DFT results

We ran r2SCAN+rVV10 on Bi4Mg3Te9 [C2/m] and found that its shear modulus μ is 16 GPa and its tensile modulus is 42 GPa.
We ran PBEsol on LiTi2Ir [P4/nmm] and found that its shear modulus μ is 43 GPa and its tensile modulus is 106 GPa.
When ordered CdGe0.25Si0.75Sb0.25As1.75 [P1] is calculated with r2SCAN+rVV10, the shear modulus μ is 32 GPa and the tensile modulus is 82 GPa.
We ran r²SCAN on VB3 [P63/mmc] and found that its shear modulus μ is 237 GPa and its tensile modulus is 553 GPa.
When BaFe2Co [Cmcm] is calculated with r²SCAN, the shear modulus μ is 9 GPa and the tensile modulus is 24 GPa.
When Sc6Hf7Ti3AsTe31 [P3m1] is calculated with r²SCAN, the shear modulus μ is 13 GPa and the tensile modulus is 33 GPa.
When Ge15Si8 [Pm-3n] is calculated with r2SCAN+rVV10, the shear modulus μ is 46 GPa and the tensile modulus is 113 GPa.
When ZnBeSe2 [I-42d] is calculated with r²SCAN, the shear modulus μ is 41 GPa and the tensile modulus is 104 GPa.
When TaCoNi2 [Cmcm] is calculated with r²SCAN, the shear modulus μ is 106 GPa and the tensile modulus is 274 GPa.
We ran r²SCAN on Y2Zn [Pnma] and found that its shear modulus μ is 31 GPa and its tensile modulus is 79 GPa.
We ran r2SCAN+rVV10 on RbKNaBiTe3 [P213] and found that its shear modulus μ is 7 GPa and its tensile modulus is 19 GPa.
When LiReO4 [I41cd] is calculated with r²SCAN, the shear modulus μ is 17 GPa and the tensile modulus is 43 GPa.
We ran r²SCAN on Cs4NaSnWO3F9 [P21/m] and found that its shear modulus μ is 13 GPa and its tensile modulus is 33 GPa.
When Sc3SeS [P4/nmm] is calculated with r2SCAN+D4, the shear modulus μ is 53 GPa and the tensile modulus is 131 GPa.
We ran r²SCAN on Ta4VC5 [I4/m] and found that its shear modulus μ is 219 GPa and its tensile modulus is 534 GPa.
When Li2MgNi3O8 [P4332] is calculated with r²SCAN, the shear modulus μ is 74 GPa and the tensile modulus is 188 GPa.